First-principles data

| Formula | Space group | Functional | Remark | Mixing energy relative to InSe and GaSe in the Fm-3m structure [meV per atom] |
|---|---|---|---|---|
| InGa3Se4 | Pm-3m | r2SCAN | doubtful | 16.45 |